[DFT (PBEsol)] AlPd7 in I4/mmm: density = 11.15 g/cm³, mean nearest-neighbour (NN) spacing = 2.701 Å, lattice constant a = 3.861 Å, lattice constant c = 15.42 Å, average of the 12 shortest interatomic distances from the Pd site = 2.733 Å
[r2SCAN meta-GGA] W3TiC2N2 in P3m1: density = 13.19 g/cm³, mean nearest-neighbour (NN) spacing = 2.163 Å, lattice constant a = 2.888 Å, lattice constant c = 11.35 Å, average of the 6 shortest interatomic distances from the Ti site = 2.195 Å
[r2SCAN meta-GGA] Cd4La3 in Immm: density = 7.197 g/cm³, mean nearest-neighbour (NN) spacing = 3.132 Å, lattice constant a = 3.616 Å, b-axis lattice constant = 5.061 Å, lattice constant c = 21.84 Å, average Cd-site bond length (first coordination sphere) = 2.972 Å
[DFT (PBEsol)] ordered Cd0.25Hg0.75Te in I-42m: density = 7.387 g/cm³, mean nearest-neighbour (NN) spacing = 2.814 Å, lattice constant a = 6.504 Å, lattice constant c = 13.01 Å, average of the 4 shortest interatomic distances from the Cd site = 2.812 Å
[r2SCAN meta-GGA] PdHf3O in Cmcm: density = 13.32 g/cm³, mean nearest-neighbour (NN) spacing = 2.363 Å, lattice constant a = 3.333 Å, b-axis lattice constant = 11.06 Å, lattice constant c = 8.901 Å, average of the 6 shortest interatomic distances from the Pd site = 2.745 Å
[DFT (PBEsol)] Y3SiN in Pm-3m: density = 5.125 g/cm³, mean nearest-neighbour (NN) spacing = 2.514 Å, lattice constant a = 4.643 Å, average of the 12 shortest interatomic distances from the Si site = 3.283 Å
[r2SCAN meta-GGA] Pb2GeHgTe4 in Cmmm: density = 7.902 g/cm³, mean nearest-neighbour (NN) spacing = 3.098 Å, lattice constant a = 8.843 Å, b-axis lattice constant = 12.78 Å, lattice constant c = 4.457 Å, average of the 6 shortest interatomic distances from the Ge site = 3.080 Å
[DFT (PBEsol)] Li2SiSe3 in Cc: density = 3.434 g/cm³, mean nearest-neighbour (NN) spacing = 2.337 Å, lattice constant a = 6.733 Å, b-axis lattice constant = 12.54 Å, lattice constant c = 6.538 Å, conventional unit cell angle β = 102.3 °
[r2SCAN meta-GGA] Hg3S2Se in I-4m2: density = 7.548 g/cm³, mean nearest-neighbour (NN) spacing = 2.594 Å
[r2SCAN+D3(BJ)] SnNb2SSe5 in P3m1: density = 5.901 g/cm³, mean nearest-neighbour (NN) spacing = 2.605 Å, lattice constant a = 3.591 Å, lattice constant c = 18.43 Å, average of the 6 shortest interatomic distances from the Nb site = 2.593 Å
[DFT (PBEsol)] Cu7W6 in R-3m: density = 15.13 g/cm³, mean nearest-neighbour (NN) spacing = 2.475 Å, lattice constant a = 4.778 Å, lattice constant c = 25.79 Å, average Cu-site bond length (first coordination sphere) = 2.577 Å
[rVV10] C6H4ClAs3 in P-1: density = 2.682 g/cm³, mean nearest-neighbour (NN) spacing = 1.364 Å, lattice constant a = 7.155 Å, b-axis lattice constant = 7.969 Å, lattice constant c = 8.577 Å, average As-site bond length (first coordination sphere) = 1.966 Å
[DFT (PBEsol)] CoFe5MnGe in P2/m, P2/m order with 29% unlike pairs: density = 8.713 g/cm³, mean nearest-neighbour (NN) spacing = 2.405 Å, lattice constant a = 6.864 Å, b-axis lattice constant = 3.969 Å, lattice constant c = 6.901 Å, conventional unit cell angle β = 109.2 °
[r2SCAN meta-GGA] ordered Sr0.5Ba0.5NbO3 in P4/mmm: density = 6.247 g/cm³, mean nearest-neighbour (NN) spacing = 2.193 Å, lattice constant a = 4.069 Å, lattice constant c = 8.135 Å, average of the 6 shortest interatomic distances from the Nb site = 2.034 Å
[r2SCAN+rVV10] 2H-vanadium ditelluride: density = 6.472 g/cm³, mean nearest-neighbour (NN) spacing = 2.709 Å, lattice constant a = 3.609 Å, lattice constant c = 13.93 Å, shortest V nearest-neighbor distance = 2.709 Å
[DFT (PBEsol)] Cu5Ni2 in R-3m: density = 9.352 g/cm³, mean nearest-neighbour (NN) spacing = 2.476 Å, lattice constant a = 2.495 Å, lattice constant c = 42.98 Å, average of the 12 shortest interatomic distances from the Ni site = 2.479 Å